Simulation summary

Sr4SnS5 (space group I4, tetragonal) was studied in r²SCAN+rVV10 and r²SCAN, where its elastic stiffness C11 equals 113 GPa, its elastic stiffness C12 equals 28.0 GPa, its elastic stiffness C13 equals 17.1 GPa, its elastic stiffness C33 equals 119 GPa, its elastic stiffness C44 equals 21.1 GPa and its elastic stiffness C66 equals 33.8 GPa.
Within r2SCAN, Ag3TiF7 (space group R3m, rhombohedral) is found to have an elastic stiffness C11 of 91.7 GPa, an elastic stiffness C12 of 54.2 GPa, an elastic stiffness C13 of 59.3 GPa, an elastic stiffness C33 of 111 GPa, an elastic stiffness C44 of 20.4 GPa and an elastic stiffness C14 of 7.2 GPa.
Within r2SCAN, ZnAlON (space group Pmc2_1, orthorhombic) is found to have an elastic stiffness C44 of 77.2 GPa, an elastic stiffness C55 of 70.1 GPa and an elastic stiffness C66 of 67.8 GPa.
Within r2SCAN, Sr2ZnHfS5 (space group Cmc21) is found to have an elastic stiffness C44 of 28.2 GPa, an elastic stiffness C55 of 35.8 GPa and an elastic stiffness C66 of 34.9 GPa.
Te2SO7 (space group Pmn2_1, orthorhombic) was studied in r²SCAN+rVV10 and r²SCAN, where its elastic stiffness C11 equals 115 GPa, its elastic stiffness C12 equals 54.5 GPa, its elastic stiffness C13 equals 27.5 GPa, its elastic stiffness C22 equals 97.2 GPa, its elastic stiffness C23 equals 26.3 GPa and its elastic stiffness C33 equals 40.8 GPa.
MoP2O8 (space group P2_12_12, orthorhombic) was studied in r²SCAN+rVV10 and r²SCAN, where its elastic stiffness C11 equals 188 GPa, its elastic stiffness C12 equals 47.8 GPa, its elastic stiffness C13 equals 8.9 GPa, its elastic stiffness C22 equals 118 GPa, its elastic stiffness C23 equals 22.1 GPa and its elastic stiffness C33 equals 64.7 GPa.
Within r2SCAN, ordered BeGeAs0.5P1.5 (space group C2, monoclinic) is found to have an elastic stiffness C11 of 177 GPa, an elastic stiffness C12 of 53.0 GPa, an elastic stiffness C13 of 34.0 GPa, an elastic stiffness C22 of 155 GPa, an elastic stiffness C23 of 54.3 GPa and an elastic stiffness C33 of 173 GPa.
Within r2SCAN, SrB2Se4 (space group Cc, monoclinic) is found to have an elastic stiffness C11 of 43.5 GPa, an elastic stiffness C12 of 23.2 GPa, an elastic stiffness C13 of 20.0 GPa, an elastic stiffness C22 of 45.7 GPa, an elastic stiffness C23 of 23.9 GPa and an elastic stiffness C33 of 72.5 GPa.
InAlSeS2 (space group Cmc21) was studied in r²SCAN+rVV10 and r²SCAN, where its elastic stiffness C44 equals 10.8 GPa, its elastic stiffness C55 equals 28.1 GPa and its elastic stiffness C66 equals 12.7 GPa.
ordered Hg0.25Cd0.75S (space group Pmn2_1, orthorhombic) was studied in r²SCAN+rVV10 and r²SCAN, where its elastic stiffness C44 equals 13.0 GPa, its elastic stiffness C55 equals 13.0 GPa and its elastic stiffness C66 equals 14.2 GPa.
Within r2SCAN, Ag2AlBO4 (space group I-4) is found to have an elastic stiffness C16 of -3.7 GPa.
ordered Cd0.5Zn0.5Se (space group Pmn2_1, orthorhombic) was studied in r²SCAN+rVV10 and r²SCAN, where its elastic stiffness C11 equals 85.9 GPa, its elastic stiffness C12 equals 50.1 GPa, its elastic stiffness C13 equals 38.7 GPa, its elastic stiffness C22 equals 92.9 GPa, its elastic stiffness C23 equals 41.5 GPa and its elastic stiffness C33 equals 99.1 GPa.
ordered Mg0.5Hg0.5Se (space group P3m1, trigonal) was studied in r²SCAN+rVV10 and r²SCAN, where its elastic stiffness C11 equals 71.7 GPa, its elastic stiffness C12 equals 45.4 GPa, its elastic stiffness C13 equals 37.1 GPa, its elastic stiffness C33 equals 80.7 GPa, its elastic stiffness C44 equals 11.7 GPa and its elastic stiffness C14 equals 0.2 GPa.
Bi(HSeO3)(SeO3) (space group Cc) was studied in r²SCAN+rVV10 and r²SCAN, where its elastic stiffness C44 equals 11.2 GPa, its elastic stiffness C55 equals 30.8 GPa, its elastic stiffness C66 equals 12.7 GPa, its elastic stiffness C15 equals 12.5 GPa, its elastic stiffness C25 equals -1.2 GPa and its elastic stiffness C35 equals 10.6 GPa.
NiTaO4 (space group I41md) was studied in r²SCAN+U and HSE06, where its elastic stiffness C11 equals 371 GPa, its elastic stiffness C12 equals 33.7 GPa, its elastic stiffness C13 equals 137 GPa, its elastic stiffness C33 equals 380 GPa, its elastic stiffness C44 equals 100 GPa and its elastic stiffness C66 equals 37.7 GPa.
Ca2Si5N8 (space group Cc, monoclinic) was studied in r2SCAN, where its elastic stiffness C46 equals -6.0 GPa.
Gd3Y13O24 (space group C2, monoclinic) was studied in r²SCAN and HSE06, where its elastic stiffness C11 equals 238 GPa, its elastic stiffness C12 equals 111 GPa, its elastic stiffness C13 equals 92.5 GPa, its elastic stiffness C22 equals 219 GPa, its elastic stiffness C23 equals 112 GPa and its elastic stiffness C33 equals 239 GPa.
Within r²SCAN and HSE06, MgMnCr4Se8 (space group F-43m, cubic) is found to have an elastic stiffness C11 of 99.9 GPa, an elastic stiffness C12 of 60.1 GPa and an elastic stiffness C44 of 37.6 GPa.
MgTi2O5 (magnesium dititanate) (space group P2_1, monoclinic) was studied in r2SCAN, where its elastic stiffness C44 equals 93.3 GPa, its elastic stiffness C55 equals 62.8 GPa, its elastic stiffness C66 equals 82.5 GPa, its elastic stiffness C15 equals -8.2 GPa, its elastic stiffness C25 equals 9.2 GPa and its elastic stiffness C35 equals 18.1 GPa.
Ca2MnVO7 (space group Cm, monoclinic) was studied in r²SCAN+U and HSE06, where its elastic stiffness C11 equals 132 GPa, its elastic stiffness C12 equals 56.3 GPa, its elastic stiffness C13 equals 67.5 GPa, its elastic stiffness C22 equals 103 GPa, its elastic stiffness C23 equals 68.6 GPa and its elastic stiffness C33 equals 113 GPa.
Ca4Hf4O11 (space group Pm) was studied in r2SCAN, where its elastic stiffness C46 equals -1.1 GPa.
Y3MgAlS7 (space group P6_3, hexagonal) was studied in r2SCAN, where its elastic stiffness C11 equals 111 GPa, its elastic stiffness C12 equals 30.9 GPa, its elastic stiffness C13 equals 40.1 GPa, its elastic stiffness C33 equals 109 GPa and its elastic stiffness C44 equals 43.0 GPa.
Sr2MnGe2O7 (space group P-42_1m, tetragonal) was studied in r²SCAN+U and HSE06, where its elastic stiffness C11 equals 122 GPa, its elastic stiffness C12 equals 73.3 GPa, its elastic stiffness C13 equals 51.6 GPa, its elastic stiffness C33 equals 130 GPa, its elastic stiffness C44 equals 25.3 GPa and its elastic stiffness C66 equals 40.2 GPa.
YCuSeS (space group P3m1, trigonal) was studied in r2SCAN, where its elastic stiffness C11 equals 132 GPa, its elastic stiffness C12 equals 50.0 GPa, its elastic stiffness C13 equals 45.5 GPa, its elastic stiffness C33 equals 123 GPa, its elastic stiffness C44 equals 24.4 GPa and its elastic stiffness C14 equals 8.4 GPa.